Simulation summary

m-HfO₂, In substituting for Hf, in the q = -1 charge state | HSE06 | d(In–O) for the 7th nearest O atom 2.38 Å | spring constant along the line from indium to the 7th closest oxygen atom -0.1 eV/Å²
α-Al2O3 (R-3c), In on Al's site, charge -2, In relaxed off the site | HSE06 | In–O distance for the 3 nearest O atoms among the neighbors of In and of its initial site 2.16 Å | spring constant for stretching between indium and each of the 3 closest oxygen atoms adjacent to it or to its initial position 7.7 eV/Å² | In–O distance (4th to 6th nearest O among the neighbors of In and of its initial site) 2.52 Å | stretching constant k(In–O) for the 4th–6th nearest O among atoms neighboring In or its starting site 0.8 eV/Å²